Computed values

Q: What does r2SCAN with HSE06's shift give for non-crystalline Si0.66Zr0.22Ba0.12OxNy (N/(N+O) = 0.66) (remark: a learned potential made the glass)?
A: The calculated E_g (Tauc) is 3.55 eV and the refractive index n at λ = 633 nm is 2.075.

Task: estimate the r2SCAN with HSE06's shift result for non-crystalline Ta2O5-HfO2-Lu2O3-Y2O3 (25 mol% Ta2O5, 21.9 mol% Lu2O3 and 9.4 mol% Y2O3, balance HfO2) (remark: a learned potential made the glass).
Answer: calculated E_g (Tauc) 5.00 eV and refractive index n at λ = 633 nm 2.052

Q: What does r2SCAN with HSE06's shift give for non-crystalline P2O5/Al2O3-doped SiO2 (16.9 mol% P2O5 and 3.6 mol% Al2O3) (remark: a learned potential made the glass)?
A: The calculated E_g (Tauc) is 7.67 eV and the refractive index n at λ = 633 nm is 1.472.

Task: estimate the r2SCAN with HSE06's shift result for amorphous Ge17Se48Te35 (remark: a learned potential made the glass; this method failed a lab check: Tauc gap, between like materials).
Answer: calculated E_g (Tauc) 0.982 eV

Q: What does r2SCAN with HSE06's shift give for amorphous Al46Ti28Hf26 oxide (remark: a learned potential made the glass)?
A: The calculated E_g (Tauc) is 4.29 eV and the refractive index n at λ = 633 nm is 2.006.

Task: estimate the r2SCAN with HSE06's shift result for amorphous Al59Zr26Y10La5 oxynitride with 46% N (remark: a learned potential made the glass).
Answer: calculated E_g (Tauc) 3.77 eV and refractive index n at λ = 633 nm 2.147

Q: What does r2SCAN with HSE06's shift give for non-crystalline Ti0.5Zr0.36Si0.14O2 (remark: a learned potential made the glass)?
A: The calculated E_g (Tauc) is 4.28 eV and the refractive index n at λ = 633 nm is 2.188.

Task: estimate the r2SCAN with HSE06's shift result for amorphous Si39Al32B29 oxide (remark: a learned potential made the glass).
Answer: calculated E_g (Tauc) 6.86 eV and refractive index n at λ = 633 nm 1.526